fluorinated m-HfO₂(-111) slab with F coverage of 18.3 nm⁻², one impact of a neutral 50 eV Ne atom, incident along the normal, aimed at a point 0.1 Å from the highest Hf atom, on a line that passes 0.54 Å from F 1.8 Å above the top and 0.10 Å from Hf at the top, slab at 0 K, depths below the host's highest atom, negative above it
functional: r²SCAN molecular dynamics
remark: one trajectory, not a mean
projectile depth position (t = 0.6 fs): -4.50 Å
projectile depth position (t = 3.6 fs): -3.85 Å
projectile depth position (t = 6.6 fs): -3.20 Å
projectile depth position (t = 10 fs): -2.58 Å
projectile depth position (t = 15.1 fs): -2.10 Å
projectile depth position (t = 20.7 fs): -1.73 Å

restructured amorphous Si₃N₄ with fluorine and NH, one impact of a neutral 15 eV Ar atom, incident along the normal, aimed at a point 0.1 Å from the highest Si atom, on a line that passes 0.69 Å from F 0.6 Å above the top and 0.10 Å from Si 0.8 Å below the top, slab at 0 K, depths below the host's highest atom, negative above it
functional: r²SCAN molecular dynamics
remark: one trajectory, not a mean; a learned potential made the glass
projectile depth position (t = 1.3 fs): -3.79 Å
projectile depth position (t = 8.8 fs): -3.15 Å
projectile depth position (t = 16.3 fs): -2.52 Å
projectile depth position (t = 23.8 fs): -1.98 Å
projectile depth position (t = 25.3 fs): -1.89 Å
projectile depth position (t = 38.8 fs): -1.35 Å

Cl-modified Si(100) (10.2 Cl nm⁻² added to the bare p(2×2) buckled-dimer reconstruction), one impact of a neutral 50 eV Ar atom, incident along the normal, aimed at a point 0.1 Å from the highest atom, which is Cl, on a line that passes 0.10 Å from Cl 1.0 Å above the top and 1.68 Å from Si at the top, slab at 0 K, depths below the host's highest atom, negative above it
functional: r²SCAN molecular dynamics
remark: one trajectory, not a mean
projectile depth position (t = 61.7 fs): -1.73 Å
projectile depth position (t = 102.9 fs): -1.71 Å
projectile depth position (t = 144.9 fs): -1.75 Å